At the r2SCAN+rVV10 level, C15H11N3O4S in P2_1 shows a theoretical VBM–CBM gap of 1.62 eV.
At the HSE level, ZnMn2O4 in I41/a shows a theoretical VBM–CBM gap of 2.45 eV. Experiment gives ZnMn2O4 (spinel, I41/amd) a band gap of 1.7 eV (p-type).
At the HSE level, K2CuMnBr6 in I4/m shows a theoretical VBM–CBM gap of 1.10 eV.
According to HSE, BiCrPoO6 in P-31c has a theoretical VBM–CBM gap of 1.45 eV.
At the r²SCAN level, YGa5 in Cmmm shows a theoretical VBM–CBM gap of 0.00 eV.
According to HSE, Ba6Ag2O in P2_1/c has a theoretical VBM–CBM gap of 0.00 eV.
At the r2SCAN+rVV10 level, Ca2ZnSb2 in P2_1/c shows a theoretical VBM–CBM gap of 0.58 eV.
According to HSE, Co5RhO8 in R-3m has a theoretical VBM–CBM gap of 3.02 eV.